Simulation summary

Crystal; Space group; System; Theory; Remark; Result
rhombohedral perovskite LaAlO3; -; Ca_La–N_O complex, lowest-energy structure taken separately for each charge; HSE06; not checked against measurements; triple donor level (+3/+2) above Ev 1.36 eV
CdSe; P63mc; wurtzite, uniaxial tension along [10-10], all other stress components relaxed; HSE06 on r2SCAN geometries; the same calculation in r2SCAN missed its lab check; estimated ideal tensile strength σ_ideal at the r2SCAN peak-stress strain 7.32 GPa
clean rutile GeO2(110); -; ordered monolayer of the sulfonic acid C12H26O3S (R-SO3H → RSO3* + H*, R = dodecyl, H* on a surface anion); r2SCAN+rVV10 on rev-vdW-DF2 geometries; "this kind of calculation missed its lab check; sensitive to the slab's thickness; at one density or more, not every molecule is bonded to the surface"; grafting density σ with minimum energy per molecule (σ = 2.8, 3.74 or 4.2) 2.80 molecules/nm²
wurtzite GaN with Be on 16.7% of the cation sites and Ti on 16.7% of the cation sites; -; stress-free, one quasi-random Ga32Be8Ti8N48 cell, lowest unconstrained path found for polarization reversal in 48 formula units; r2SCAN+rVV10; not checked against measurements; polarization reversal barrier 94.5 meV per formula unit
ZnSe; -; Li_Zn–V_Se complex, lowest-energy structure taken separately for each charge; r2SCAN; not checked against measurements; "relaxation volume ΔV_rel of the -1 charge state, Fermi energy at the valence band edge -19.6 Å^3; relaxation volume in charge state -1 with the Fermi level at the conduction band minimum -30.1 Å^3; lower bound over defect orientations of the formation energy change per unit tensile biaxial strain in the (001) plane, charge -1, Fermi level at VBM 48 meV/%; max. slope of formation energy vs. (001) biaxial tensile strain across orientational variants of the defect, q = -1, EF = VBM 101 meV/%; minimum ∂E_form/∂ε over orientations, uniaxial tension along [110] with lateral relaxation, charge state -1, Fermi level at Ev 19 meV/%; formation energy change per unit tensile strain under [110] uniaxial stress, highest value over orientations, q = -1, EF at the valence band maximum 82 meV/%"
the gas-phase protolysis W(NH2)F5 + NH3 → W(NH2)2F4 + HF; -; -; PW6B95-D3(BJ)//ωB97X-D3(BJ) (ωB97X-V for some structures); the same calculation in ωB97M-V missed its lab check on activation energies; enthalpy barrier at 298 K with respect to the free reactants on the singlet potential energy surface 59.6 kJ/mol
rutile SnO2; P42/mnm; S_O center, charge +1, spin 1/2, about C2v symmetry, nucleus: O with 3 Sn at 2.07 to 2.08 Å, 2.9 Å from the atom with the most spin, mean of 4 alike; r2SCAN on HSE06 geometries; "this charge is never the stable one; in a test radical the isotropic part was over 25% off the all-electron value"; "¹⁷O hyperfine coupling (Axx + Ayy + Azz)/3 -4.28 MHz; ¹⁷O anisotropic hfi parameter (A∥ − a)/2 -5.54 MHz"
bare Au(111); -; ordered monolayer of the amine C18H39N (R-NH2 → RNH2*, R = octadecyl), 4.58 molecules per nm², 1 per cell; rev-vdW-DF2; "this kind of calculation missed its lab check; such changes were mostly too negative; without the herringbone reconstruction"; Φ_coated − Φ_uncoated -2.65 eV
gas-phase reaction CrO2Cl2 + SiH3N(CH3)2 → CrO2(N(CH3)2)Cl + SiH3Cl; -; -; PW6B95-D3(BJ)//ωB97X-D3(BJ); not checked against measurements; enthalpy barrier at 298 K with respect to the free reactants on the singlet potential energy surface 23.9 kJ/mol
surface obtained by adding 6.1 H atoms per nm² to bare Cu(111); -; recoil ejection of CuH from the surface, outward-normal kick to the whole CuH group incl. shared ligands, 9 Cu-Cu, 1 Cu-H and 2 H-Cu bonds to the surface, Cu 0.94 Å below the highest atom, 0.66 nm² cell, 0 K, single trajectory at 5.365 eV recoil; r2SCAN molecular dynamics; -; "PE gain (t = 13.99 fs) 0.30 eV; PE gain (t = 27.11 fs) 0.81 eV; PE gain (t = 40.22 fs) 1.48 eV; PE gain (t = 55.62 fs) 2.39 eV; PE gain (t = 75.42 fs) 3.46 eV; PE gain (t = 99.62 fs) 4.37 eV"
4H-SiC; -; vanadium atom occupying a Si lattice site neighboring a C vacancy, 4H polytype, charge +1, spin 1, on the hexagonal site of C and the hexagonal site of Si, about C3v symmetry, nucleus: C with 4 Si at 1.88 to 1.89 Å, 3.83 Å from the atom with the most spin, mean of 3 alike; DD-PBE0 on HSE06 geometries; -; "carbon-13 contact hyperfine coupling 0.91 MHz; dipolar part of the ¹³C hyperfine interaction, (A∥ − A_iso)/2 0.34 MHz; spin-up minus spin-down electron count in the atom's Voronoi cell 0.001 electrons"
monoclinic ZrO2; P21/c; Pt on Zr's site, net spin 0 μB at charge 0 and 1 μB at charge -1; r2SCAN; "one charge is never the lowest (negative U); this method missed its lab check"; "acceptor level (0/-1) above Ev 2.71 eV; acceptor level (0/-1) below Ec 1.44 eV"
Ge; Fd-3m; ordered alloy with bismuth at a site fraction x = 1/16 on the germanium sublattice, charge-neutral Ge15Bi cell with F-43m symmetry, under [111] uniaxial tensile stress, remaining stresses zero; HSE06 on r2SCAN geometries; "the structure may change to another form before the highest stress; on a coarse k-mesh that may miss the band edges"; energy gap Eg at the strain where the r2SCAN stress is largest (top of the filled states to bottom of the empty states, vanishing if the solute adds free electrons or holes) 0.00 eV
a-InGaZnO (In:Ga:Zn = 3:2:1); -; "O atom (bonded to 3 In; 2.95 Å from the defect) at interstitial H (charge -1; as H on metal; nearest metals Zn at 1.7 Å, In at 1.8 Å, In at 2.6 Å, In at 3.3 Å and Ga at 3.7 Å)"; r2SCAN; "not checked against measurements; a learned potential made the glass; usually not the lowest form at this charge; without the cell's charged background, about 0.2 eV higher per unit of positive charge; with the core hole its sign may differ"; "ΔEB(O 1s, initial state) with respect to the pristine-film O average -0.41 eV; initial-state contribution to the O 1s binding energy shift, referenced to the same atom with no defect present 0.04 eV"
amorphous SiC:H with a hydrogen content of 42 at.% (simulation cell Si40C44H60); -; reaction Si-CH3 + CH3OH → Si-OCH3 + CH4 of one molecule with one Si-CH3 bond, at one 1.89 Å bond picked for a low product, with the attacked Si bonded to 4 C, and the leaving C to 3 H and 1 Si at angles of 104°, 109° and 122° to the bond, in the product; r2SCAN+rVV10; the glass is a bond-switching model; "Bader charge on the attacked Si atom 2.92 e; net Bader charge on the reacting molecule's O -1.40 e"
α-cristobalite SiO2(101) with 4.9 single silanols per nm²; -; band of the O-H stretch of OH bonded to In (one mode per cell) at the reacting site after the step In-O-H* + HfCl4 → In-O-HfCl3* + HCl (earlier: InMe3 binds at O-H and loses Me as CH4, then H2O replaces the grafted group's Me with OH, releasing CH4 (twice)), 1.6 nm² cell; PBEsol; "not checked against measurements; another conformer than in r2SCAN+rVV10; the product may have lower forms; rough, from few k-points"; IR intensity per cell summed over both in-plane directions 69 km/mol
a-GaZnO (Ga:Zn = 5:1); -; "Ga atom (bonded to 4 O; to 5 O without the defect; 2.70 Å from the defect) at an O vacancy (charge +2; the missing O was bonded to 3 Ga; nearest metals Ga at 2.0 Å, Ga at 2.1 Å, Ga at 2.7 Å, Ga at 2.9 Å and Ga at 3.3 Å)"; LAK on r2SCAN geometries; "such values missed their lab check; a learned potential made the glass; includes a lasting rearrangement of the glass; the sign means little, as η is near 1"; C_Q (e²qQ/h) of ⁷¹Ga -16.8 MHz
polar orthorhombic (Pca21) HfO2 with Y on 6.25% of the cation sites and compensating vacancies on 1.56% of the O sites; -; on a (001) polar-phase template at +3% epitaxial strain, in its own energetically favored orientation, one Hf30Y2O63 quasirandom configuration; HSE06 on r2SCAN+rVV10 geometries; not checked against measurements; computed E_gap (counting any defect levels) 5.06 eV
a-InGaZnO4 (cooling rate 3 K/ps); -; "O atom (bonded to 3 Ga; 2.52 Å from the defect) at an O vacancy with one H 4.4 Å away (charge +1; as H on metal; the missing O was bonded to 2 Ga and 1 Zn; the metals nearest to the vacant site are Ga at 1.8 Å, Ga at 2.0 Å, Zn at 2.7 Å, Zn at 2.9 Å and Zn at 3.2 Å)"; LAK on r2SCAN geometries; "such values missed their lab check; a learned potential made the glass"; C_Q(¹⁷O) 4.56 MHz
free-standing wz-GaN(10-10) (bulk space group P6_3mc, thickness of 6 cation layers); -; 2×1, bare, 1 In for Ga per cell (33 Å²), dopants in the topmost cation layer; PBEsol on r2SCAN+rVV10 geometries; not checked against measurements; "solution energy (taking up wurtzite InN and giving off wurtzite GaN) 0.122 eV per In; change in the vacuum level difference across the slab relative to the undoped slab (surface closer to the dopants minus surface farther away) -0.44 eV"
amorphous Si3N4 slab bearing 4.3 NH2 and 4.3 NH per square nanometer of surface; -; band of the rock of NH2 bonded to Si (3 modes per cell) at the reacting site before the step N-H* + Hf(NMe2)4 → N-Hf(NMe2)3* + HNMe2, in-plane cell area of 1.2 nm²; PBEsol; "such values missed their lab check in r2SCAN+rVV10; one small patch, and a learned potential made the glass"; ω_harm (intensity-weighted mean) 851 cm-1
TaC; Fm-3m; Re dissolved, element-rich limits at μi = μi(pure element) or where a vacancy formation energy reaches zero, other compounds neglected; PBEsol on r2SCAN geometries; not checked against measurements; "equilibrium activation energy for diffusion by the interstitial mechanism, relative to its most stable site (Ta-rich limit) 9.71 eV; equilibrium activation energy for diffusion by the interstitial mechanism, relative to its most stable site (C-rich limit) 10.14 eV"
one H atom on free-standing monolayer h-BN with a six-atom hole (one ring) whose 6 rim atoms each carry one H; -; transition-state structure for through-plane transport; RPBE-D3(0) on r2SCAN+rVV10 geometries; "a lower path may be missing; changing places with one of the sheet's atoms may be far easier; changing places with one of the sheet's atoms is probably far easier"; net spin moment 1 μ_B
reaction Ti(N(CH3)2)3Cp(g) + 1/3 Si3H8(g) → TiSi(s) + 3 CH3NCH2(g) + 5/2 C2H4(g) + 1/3 H2(g); -; -; rev-vdW-DF2; this method missed its lab check, putting depositions too far uphill; "electronic energy of reaction 4.03 eV; Gibbs free energy of reaction at 200 °C and 1 bar partial pressure of each gas 0.45 eV; Gibbs free energy of reaction at 300 °C and 1 bar partial pressure of each gas -0.24 eV; Gibbs free energy of reaction at 400 °C and 1 bar partial pressure of each gas -0.92 eV"
H2O2 + Ga(OH)2(NHGaF(OH)(H2O))(H2O) = GaF(OH)(OOH)(H2O) + Ga(OH)2(NH2)(H2O) (aqueous, left to right); -; 1 M undissociated species in pure water, implicit solvent only; LC-ωPBE-D3(BJ)/SMD//B3LYP-D4; checked against only a few measurements; change in Gibbs energy on reaction at 25 °C 14.9 kJ/mol
hydroxylated α-Al2O3(0001), with 15.3 bridging OH per nm²; -; "reaction O-TaCl4* + H2O → O-TaCl3(OH)* + HCl (co-reactant's ligand exchange; following O-H* + TaCl5 → O-TaCl4* + HCl; the grafted Ta is bonded to one O and two OH of the surface), in-plane supercell area of 1.37 nm²"; rev-vdW-DF2//r2SCAN+rVV10; not checked against measurements; "adsorption energy prior to reaction (negative values indicate binding) -0.72 eV; reaction energy with reactants and products at infinite separation 0.14 eV; reaction energy from separated reactants to separated products at the most favorable site found 0.05 eV"
substrate-free ZrO2 film 6 cation layers thick, cut parallel to the (101) plane of the tetragonal P42/nmc crystal; -; indices referred to a 3.6 × 3.6 × 5.2 Å cell, clean surfaces, 1 Mg substituting for Zr and 1 O vacancy per 45 Å² surface cell, dopants in the top cation layer; r2SCAN on r2SCAN+rVV10 geometries; not checked against measurements; "Mg dopant solution energy vs. rock-salt MgO taken in and monoclinic ZrO2 expelled 0.188 eV per Mg; change in the vacuum level difference across the slab relative to the undoped slab (surface closer to the dopants minus surface farther away) -0.21 eV"
Ni2Al3; P-3m1; Bi on Al's site, the lowest of the inequivalent sites; r2SCAN; -; "net Bader charge of bismuth -0.29 e; local magnetic moment on Bi 0 μ_B; relaxation volume 10.9 Å^3; shortest bismuth-nickel distance 2.49 Å; shortest bismuth-aluminum distance 2.85 Å"
a single Pd adatom on Rh(100); -; -; transition-state theory on RPBE with r2SCAN+rVV10's prefactor; the same calculation in r2SCAN+rVV10 missed its lab check on barriers; "adatom hop rate per path along the easy diffusion direction at 25 °C 17 s⁻¹; adatom hop rate per path along the easy diffusion direction at 100 °C 3000 s⁻¹; adatom hop rate per path along the easy diffusion direction at 250 °C 1.1e+06 s⁻¹; adatom hop rate per path along the easy diffusion direction at 400 °C 3e+07 s⁻¹"
(10-10) face of GaN whose topmost Ga atoms each carry one OH and whose topmost N atoms each carry one H; -; "band of the antisymmetric Ga-N stretch of NH bonded to three Ga (mixed with the Ga-O stretch of OH bonded to Ga; 11 modes per cell), in-plane cell area of 1.0 nm²"; PBEsol; -; mean length of the bonds involved in the stretch 1.946 Å
adsorbed Mn3 cluster on the basal plane of monolayer 1T-HfS2; -; most stable configuration found, no reaction with the surface; rev-vdW-DF2; "the same calculation in r2SCAN+rVV10 missed its lab check; its magnetic state differs between methods; the flat form isn't level"; "−E_form per atom of the adsorbed cluster, relative to isolated adatoms (positive = stable) -0.23 eV; detachment energy of one atom to an isolated adatom -0.07 eV; E_bind per atom, free-atom reference (positive = stable) 2.45 eV"
a-InGaO (In:Ga = 2:1); -; "O atom (neighbours Ga at 1.88 Å (which has 4 O), In at 2.09 Å (5 O), In at 2.13 Å (5 O); 2.59 Å from the defect) at an O vacancy (charge +2; the missing O was bonded to 4 In; nearest metals In at 2.1 Å, In at 2.2 Å, In at 2.4 Å, In at 2.7 Å and In at 3.2 Å)"; LAK on r2SCAN geometries; "such values missed their lab check; a learned potential made the glass"; "C_Q(¹⁷O) 4.73 MHz; quadrupolar asymmetry parameter ηQ 0.23"